Formula	System	Functional	Remark	Result
β-Si3N4(0001) with 6.0 OH and 6.0 NH per nm²	N atom (in C10H31N5Ta, which has no bond to the surface; bonded to 2 C and Ta; one of 4 alike) of reacted Ta(NMe2)5 (turned into C10H31N5Ta (with H from the slab, with no bond to the surface)), coverage 0.67 per nm²	r2SCAN+rVV10	the surface is metastable, as it has a lower form; other products may be lower	shortest N–C bond length 1.45 Å; longest N–C bond length 1.46 Å; bonded N–Ta distance 1.96 Å; vertical distance above the highest heavy atom of the adsorbate-free surface 3.8 Å
hydroxylated wurtzite ZnO(0001) (5.6 bridging OH/nm²)	N atom (in C5H15N2Sn; bonded to 2 C and Sn, and to Zn of the surface) of the adsorbed product of the step O-H* + SnMe(NMe2)3 → O-SnMe(NMe2)2* + HNMe2, areal coverage of 0.92 per square nanometer	r2SCAN+rVV10	the slab has an unscreened polarization field; the product may have lower forms	shortest N–C bond length 1.46 Å; longest N–C bond length 1.47 Å; bonded N–Sn distance 2.22 Å; N–Zn(surf) bond length 2.04 Å; vertical distance above the highest heavy atom of the adsorbate-free surface 0.9 Å
H-covered Ge(100)-p(2×1) with all dimers doubly occupied (one H per dimer Ge)	N atom (in C6H18N3Ti; bonded to 2 C and Ti; one of 3 alike) of the adsorbed product of the step Ge-H* + Ti(NMe2)4 → Ge-Ti(NMe2)3* + HNMe2, areal coverage of 0.78 per square nanometer	r2SCAN+rVV10	the product may have lower forms	shortest N–C bond length 1.44 Å; longest N–C bond length 1.45 Å; bonded N–Ti distance 1.88 Å; vertical distance above the highest heavy atom of the adsorbate-free surface 3.8 Å
adsorbate-free W(110)	N atom (bonded to 2 C and Sn, and to W of the surface; one of 2 alike) of intact adsorbed Sn(NMe2)4, areal coverage of 0.88 per square nanometer	r2SCAN+rVV10	at best metastable, as a reacted form is lower	shortest N–C bond length 1.45 Å; longest N–C bond length 1.46 Å; bonded N–Sn distance 2.28 Å; N–W(surf) bond length 2.23 Å; vertical distance above the highest heavy atom of the adsorbate-free surface 2.3 Å
hydroxylated (-111) surface of monoclinic ZrO2 with 4.5 bridging OH groups per nm²	N atom (in C6H16HfN2; bonded to 2 C and Hf, and to Zr of the surface) of the adsorbed product of the step O-H* + O-Hf(NEtMe)3* → (O)2Hf(NEtMe)2* + HNEtMe (earlier: Hf(NEtMe)4 binds at O-H and loses NEtMe as HNEtMe), areal coverage of 0.75 per square nanometer	r2SCAN+rVV10	the product may have lower forms	shortest N–C bond length 1.47 Å; longest N–C bond length 1.48 Å; bonded N–Hf distance 2.21 Å; N–Zr(surf) bond length 2.42 Å; vertical distance above the highest heavy atom of the adsorbate-free surface 1.1 Å